Calculated properties

[vdW-DF] AuAg₃ (space group P-6m2, no. 187): mean density of states in a window of roughly ±0.4 eV centred on EF = 0.277 states/eV per atom
[r2SCAN+rVV10] CdSn5S6 (space group Pm), neutral S-on-Sn antisite (site 3 of 5), 24-atom cell, from the pure elements: formation energy E_f = 1.7 eV
[hybrid DFT (HSE06)] Li2ClI (space group R-3m), (11-20) surface, 10.0 Å film: theoretical Eg = 4.6 eV
[DFT-PBEsol] RuNbO₄ (space group Cmmm, no. 65), V_Ru× defect, 24-atom cell: mean density of states in a window of roughly ±0.4 eV centred on EF = 0.573 states/eV per atom
[MACE-MPA-0 (machine-learned potential)] ZrCoNiSi₂ (space group I-4m2, no. 119): C44 = 108.9 GPa, Poisson's ratio from the Hill-averaged bulk and shear moduli = 0.271, polycrystalline longitudinal sound velocity = 6.826 km/s, shear sound speed (polycrystalline) = 3.824 km/s, Debye temperature from elastic wave velocities = 530.4 K
[MACE-MPA-0 (machine-learned potential)] FeGe₂ (101) surface (space group I4/mcm, no. 140), 9.4 Å film (remark: not the ground state): surface formation energy = 1.0 J/m^2
[PBE+D3(BJ)] ordered Cs₀.₅Rb₀.₅H (11-20) surface (space group R-3m, no. 166), 11.0 Å film: conduction band minimum below the vacuum level = 0.6 eV
[DFT-PBE] AgCuO₂ (space group C2/m, no. 12) (remark: doubtful): E_form = -0.4 eV/atom
[PBE+D3(BJ)] icosahedral boron arsenide (B₆As), B_As× defect, 28-atom cell, As-rich (remark: doubtful: it includes the strain energy of another functional's geometry): formation energy E_f = 4.3 eV
[PET-OMAD-S (machine-learned potential)] Au2AgSn (space group P-6m2): C11 = 85.13 GPa, C12 = 88.37 GPa, C13 = 76.20 GPa, C33 = 159.5 GPa, C44 = 29.83 GPa
[PET-MAD-S 1.6 (machine-learned potential)] AgCuNiAl (space group F-43m, no. 216), Ag_Cu× defect, 32-atom cell, from the pure elements: formation energy E_f = 0.5 eV
[DFT-PBEsol] TaRuCo₂ (space group P4/mmm, no. 123), Ni_Ru defect, 1 in 8: mean density of states in a window of roughly ±0.4 eV centred on EF = 1.043 states/eV per atom
[PET-OMat-S (machine-learned potential)] NiAs₂ (space group P-1, no. 2), Liᵢ× defect, 30-atom cell, Ni-rich: formation energy E_f = -0.8 eV
[DFT-PBEsol] ordered Hf₀.₅Zr₀.₅C (10-10) surface (space group R-3m, no. 166), 4.7 Å film: work function = 3.9 eV
[MACE-MPA-0 (machine-learned potential)] W₃MoS₂Se₆ (space group P3m1, no. 156), As_S defect (next to 3 Mo), 1 in 6 (remark: doubtful: it includes the strain energy of another functional's geometry): energy of substitution = 1.5 eV
[r2SCAN+D3(BJ)] GdGaO3 (space group C2/m): maximum atom-resolved spin moment = 6.852 Bohr magnetons
[MACE-MPA-0 (machine-learned potential)] Pd₆SiGe₂ (space group P-6, no. 174): bulk modulus K = 147 GPa
[DFT (r2SCAN)] HfZrN2 (space group P-6m2), C substituting for N, 12.5% C: lattice parameter a = 3.172 Å, c-axis lattice parameter = 5.466 Å, mean distance between the dopant and its 6 nearest neighbours = 2.274 Å, per-atom volume change ΔV/V0 = 1.012 %
[HSE06@PBE] BiSb₃S₃Te₃ (space group Cm, no. 8), two-dimensional crystal, 2 layers (remark: doubtful): conduction band minimum below the vacuum level = 4.7 eV
[DFT-PBE] zincblende GaBi (110) surface (space group F-43m, no. 216), 17.9 Å film (remark: doubtful: it includes the strain energy of another functional's geometry): surface formation energy = 0.3 J/m^2
[PET-OMat-S+D3(BJ) (machine-learned potential)] InSbSTe₂ (space group R3m, no. 160), two-dimensional crystal, 2 layers: cleavage energy = 0.4 J/m^2
[DFT-PBE] CoPtCu (space group P3m1), Ag substituting for Cu, 25% Ag: mean density of states in a window of roughly ±0.4 eV centred on EF = 0.940 states/eV per atom, degree of spin polarisation around EF = -63.29 %, total magnetization of the cell = 7.642 Bohr magnetons, maximum atom-resolved spin moment = 1.777 Bohr magnetons
[DFT (LDA)] GeSb₂SeTe₃ (space group R3m, no. 160), two-dimensional crystal, 1 layer (remark: doubtful): IP = 4.7 eV
[PET-OMAD-S (machine-learned potential)] Nb₂CP MAX phase, As_P defect, 1 in 8: energy of substitution = 0.7 eV